First-principles data

According to RPBE, an atomically thin sheet of Ge1 Se1 (remark: doubtful: it relaxed to a cell whose proportions differ from the given one's by over 8%) has an ionization energy of 4.99 eV.

At the SevenNet-l3i5 (machine-learned potential) level, orthorhombic gallium aluminum arsenide (Ga2AlAs3) (Imm2) ((001) plane strained biaxially by +1%) shows a strain energy per atom of 1.255 meV atom⁻¹ and an average in-plane stress (σxx + σyy)/2 (tensile > 0) of 0.843 GPa.

At the PBE level, monoclinic neodymium copper manganese arsenide (Nd2Cu9Mn3As7) (Pm) shows an a-axis lattice constant of 9.909 Å, a length of lattice vector b of 3.990 Å, a c-axis lattice parameter of 9.922 Å and a conventional unit-cell parameter β of 119.9 degrees.

At the PET-OMat-S (machine-learned potential) level, monoclinic intermetallic MnFe2Ni (C2/m) shows a bulk modulus B of 74 GPa.